| compound | symmetry | case | method | remark | result |
|---|---|---|---|---|---|
| C12H24INaO6 | No. 148 | (01-12)-oriented surface, top layer 2 H (out of H3C), then H (out of H2C2O), C, C (out of HC), H and NaO2I and, on the other side, top layer H, then H, H (out of HC), HC2O (out of H2C2O), O, H, HC (out of H3C) and H | r2SCAN+rVV10 | - | average surface energy 0.24 J/m2; filled surface-state level above Ev 0.48 eV; surface LUMO depth below the bulk conduction band minimum 0.68 eV; mean surface stress (fxx + fyy)/2 (tension positive) 0.2 N/m |
| BaSb2O6 | P-31m | (10-10) surface, ending in half a plane of BaO2 over Sb | r2SCAN | - | filled surface-state level above Ev 0.65 eV; mean tensile surface stress (τ11 + τ22)/2 0.2 N/m |
| Al4BaS7 | No. 31 | (100)-oriented surface, top layer BaS, then AlS2, from the bulk band edges | r2SCAN | - | CBM depth below vacuum 2.04 eV |
| θ-Al2O3 | C2/m | Si on Al's site next to a vacancy of Al | HSE06 | the host may rearrange around Si_Al–v_Al(+2) | magnetic moment (q = +2) 4 μB |
| RbZn4B3O9 | No. 13 | V_Zn, 4g position, fractional coordinates 0.49, 0.15, 0.12, growth environment where the defect forms most readily | r2SCAN with HSE06 band edges | further charges may be stable | defect formation enthalpy with the Fermi energy at midgap 2.13 eV |
| ZnMgLa2Te5 | No. 36 | Al_Mg, under the most favorable growth conditions for the defect | r2SCAN+rVV10 with HSE06 band edges | further charges may be stable | defect formation enthalpy with the Fermi energy at midgap 0.43 eV |
| UPr3O6Cl3 | No. 176 | neutral V_Cl, Cl-rich limit | r2SCAN | - | E_f 2.87 eV |
| Sc3GeS2 | Immm | (001) surface, ending in ScS over ScGe | r2SCAN | - | γ_surf 1.14 J/m2 |